Computed values

second transition state in the aqueous oxidation of the Si-Si bond of Si(OH)3-SiH3 (a cluster model of silicon) by H2O2 with F⁻, 3 further explicit waters, etchant at 1 mol/L, its parts already together, multistep oxidation; at this point: Si-O forms, Si-Si breaks, O-O breaks and H transfer / B3LYP-D4/C-PCM / distance between the central Si and the leaving Si: 2.472 Å / modulus of the imaginary frequency ωi: 443 cm⁻¹